First-principles data

SnPbSi6 (space group R3m) by PW91 -> bulk modulus B0 65 GPa
nevskite (BiSe) (space group No. 164) by GFN1-xTB (tight binding) -> bulk modulus B0 61 GPa
TaBaO3 (space group No. 221) by PBE -> bulk modulus B0 178 GPa
marcasite-type RuSb2 by r2SCAN+rVV10 -> bulk modulus B0 131 GPa